Simulation summary

monoclinic SnPtS4 (P2/m), (001) biaxial strain, ε∥ = -2.25%, ε⊥ = 0 / GW (G0W0 from PBE) / theoretical Eg^dir: 1.659 eV
monoclinic NaAgLi2H8N4 (C2), uniaxially strained by +3.6% along [001] / HSE06@PBE / theoretical Eg^dir: 4.114 eV
rhombohedral YSc2InN4 (R-3m), ε_biax = +2% in the (10-10) plane / PBEsol / theoretical Eg^dir: 1.390 eV
orthorhombic GeZnO2 (Cmmm) / HSE06@PBE / theoretical Eg^dir: 1.815 eV